r2SCAN gives V<sub>3</sub>RhAu (I4mm, tetragonal) a near-Fermi-level density of states (DOS, window half-width ≈ 0.4 eV) of 0.835 states/eV per atom. PBEsol predicts that S incorporated on the O sublattice (4-fold site) in Co<sub>4</sub>B<sub>6</sub>O<sub>13</sub> (I-43m, cubic) (site fraction 1/26) (remark: not the ground state) has a total spin magnetic moment of the cell of 24 μ_B and a largest local magnetic moment (spin contribution) of 2.474 μ_B.